{"compound": "TiNbS4", "space_group": "Cmmm", "system": "P substituting for S (next to 2 Nb and 1 Ti), substituted fraction x = 1/16", "method": "LDA", "electronic density of states near the Fermi level (within about 0.4 eV) [states/eV per atom]": 0.417}
{"compound": "Hf3Ta5C5", "space_group": "Cm", "method": "WC", "electronic density of states near the Fermi level (within about 0.4 eV) [states/eV per atom]": 0.398}